Simulation summary

r2SCAN with HSE06 band edges predicts that Y<sub>Sr</sub> in SrAu<sub>2</sub>O<sub>4</sub> (I4<sub>1</sub>/a) (at the chemical potentials of the host's decomposition phases) (remark: further charges may be stable) has a formation energy with Fermi level in mid gap of 0.91 eV.